Formula, Symmetry, Method, Elastic shear modulus [GPa], E [GPa]
Zr6CoSn2, "P-62m, #189", DFT (r2SCAN), 58, 149